InPtZr6 in Pm-3, neutral V_In center, 32-atom supercell, referenced to the pure elements by r2SCAN+SOC (remark: doubtful: it includes the strain energy of another functional's geometry) -> defect formation energy 4.02 eV
Al3Ca3PtSn2 in P-62m, (10-10) slab, slab thickness = 18.8 Å by r2SCAN+SOC (remark: doubtful: it includes the strain energy of another functional's geometry) -> E_surf 0.92 J m-2
HfSnS4, sheet by HISS -> IP 7.85 eV
Al2MgS3Se in Cm by PET-OMat-S+D3(BJ) (machine-learned potential) -> enthalpy of formation -1.18 eV atom⁻¹
Au2SnBi in Pmmn, (100) surface, 8.8 Å film by v2-sregTM (remark: doubtful) -> N(E) within ~0.2 eV of E_F 0.462 states/eV per atom
Au5Sn in R32, Nb substituting for Au (next to 10 Au and 2 Sn), 1 in 20 by r2SCAN+rVV10 -> N(E) within ~0.4 eV of E_F 0.357 states/eV per atom
B2 CuPd, Au_Pd center, 1 in every 16 substituted by vdW-DF2 -> ΔE_sub -0.06 eV
MnPdP in P31m, neutral P vacancy (3-fold site), 27-atom cell by BLYP -> N(E) within ~0.4 eV of E_F 0.648 states/eV per atom, spin polarization around the Fermi energy -45.33 %, net spin magnetization integrated over the cell 24.28 Bohr magnetons, maximum local spin moment 3.279 Bohr magnetons
As3Pd4Ru4Sb in P-43m by DFT-PBEsol -> compression modulus 191 GPa
Al2Sc3Zn4 in C2/m, (0 0 1) slab, slab thickness = 21.8 Å by hybrid DFT (HSE06) (remark: doubtful: it includes the strain energy of another functional's geometry) -> E_surf 1.24 J m-2
ZrTi2GeO8 in Cmm2 by hybrid DFT (HSE06) -> a 6.467 Å, lattice constant b 6.559 Å, c 6.027 Å, volumetric mass density 5.035 g/cm^3, mean nearest-neighbour (NN) spacing 1.929 Å, shortest interatomic distance 1.902 Å
LaYS3 in P21/m by HISS -> theoretical lowest direct band-gap energy E_dir 2.100 eV
BaGaIrSr in R3m, (11-20) slab, slab thickness = 6.5 Å by hybrid DFT (HSE06) -> vacuum work function 2.62 eV
HNaS in R3m, Te_S center, 1 in every 12 substituted by mBEEF -> theoretical maximum gap around the Fermi energy 3.831 eV, theoretical highest occupied to lowest unoccupied eigenvalue gap 3.831 eV
Mo5N4W3 in Pmm2 by r2SCAN-L -> N(E) within ~0.4 eV of E_F 0.647 states/eV per atom
In2Pt5Rh in Pbam, neutral Pt_Rh center, 32-atom supercell, referenced to the pure elements by DFT (r2SCAN) -> defect formation energy -0.28 eV
Al9NbTaW in Fmm2, neutral W_Al center (next to 8 Al, 2 Nb and 2 Ta), supercell size: 36 atoms by hybrid DFT (HSE06) -> N(E) within ~0.4 eV of E_F 0.292 states/eV per atom
NbS in P3m1, Li_Nb center, 1 in every 18 substituted by hybrid DFT (HSE06) (remark: doubtful: the cell isn't fully relaxed) -> ΔE_sub -1.13 eV
CuInSTe in Cc by optPBE-vdW -> enthalpy of formation -0.40 eV atom⁻¹
PtSiTi in Pnma, Mn_Pt center, 1 in every 8 substituted by MS2 -> net spin magnetization integrated over the cell 3 Bohr magnetons, maximum local spin moment 2.672 Bohr magnetons
RhSiTa in Pnma, Nb_Ta center, 1 in every 8 substituted by DFT (r2SCAN) (remark: doubtful: the average over energy may be far from the value at the Fermi level itself, and can even change the other way) -> N(E) within ~0.4 eV of E_F 0.308 states/eV per atom
ZrCoZn in P-62m, (10-10) surface, 5.9 Å film by DFT-PBEsol -> N(E) within ~0.2 eV of E_F 0.886 states/eV per atom
orthorhombic-I ZrO2 in Pbca, (010) surface, 15.1 Å film by DFT (r2SCAN) -> IP 7.38 eV
Co5Ga6Mn in Immm, (0 0 1) slab, slab thickness = 12.0 Å by DFT (r2SCAN) -> mean nearest-neighbour (NN) spacing 2.449 Å, vertical distance between the film's topmost and bottommost nuclei 10.54 Å, shortest interatomic distance 2.424 Å